Computed values

We ran r2SCAN + spin-orbit coupling on holes in VO2F (space group No. 62) and found that its S at carrier concentration 1e+18 cm⁻³ and T = 300 K is 716 μV/K, its S at carrier concentration 1e+19 cm⁻³ and T = 300 K is 517 μV/K, its S at carrier concentration 1e+20 cm⁻³ and T = 300 K is 320 μV/K and its S at carrier concentration 1e+21 cm⁻³ and T = 300 K is 129 μV/K.
When Cu2HgSnTe2S2 (space group No. 5) (at 300 K) is calculated with r2SCAN+rVV10, the median MFP of heat-carrying phonons is 44 nm, the median speed of heat-carrying phonons is 1.6 km s⁻¹ and the τ_median of heat-conducting phonons is 30 ps.
We ran r2SCAN + spin-orbit coupling on electrons in NaBeB3O6 (space group No. 33) and found that its S at carrier concentration 1e+18 cm⁻³ and T = 900 K is -572 μV/K, its S at carrier concentration 1e+19 cm⁻³ and T = 900 K is -375 μV/K and its S at carrier concentration 1e+20 cm⁻³ and T = 900 K is -187 μV/K.
We ran DFT (r2SCAN) on CdSiAsP (space group No. 24) (at 600 K) and found that its frequency at which the normalised accumulated lattice thermal conductivity for 100 nm crystallites reaches 50% is 46 cm⁻¹ and its frequency at which the normalised accumulated lattice thermal conductivity for 100 nm crystallites reaches 90% is 159 cm⁻¹.